Task: estimate the HSE06 result for an aluminum-on-indium substitution (Al<sub>In</sub>) in InNa<sub>5</sub>S<sub>4</sub> (P2<sub>1</sub>/m) (1 in every 4 substituted) (remark: doubtful: it includes the strain energy of another functional's geometry).
Answer: substitution energy E<sub>sub</sub> -1.42 eV

Q: What does GGA-PBEsol give for the (010) silver permanganate surface (P2<sub>1</sub>/c) (4.2 Å slab)?
A: The surface energy σ is 0.17 J/m².

Q: What does HISS give for an aluminum-on-lead substitution (Al<sub>Pb</sub>) in PbCdNa<sub>2</sub>O<sub>4</sub> (P2/m) (1 in every 4 substituted)?
A: The calculated energy of the lowest unoccupied state relative to the highest occupied state is 0.248 eV, the net spin magnetic moment per cell is 1 Bohr magnetons and the highest spin moment of any atom is 0.329 Bohr magnetons.

Q: What does HISS give for a hafnium-on-strontium substitution (Hf<sub>Sr</sub>) in Bi<sub>4</sub>Ag<sub>3</sub>MgSr<sub>2</sub> (C222) (1 in every 6 substituted)?
A: The electronic density of states near the Fermi level (within about 0.4 eV) is 0.139 states/eV per atom.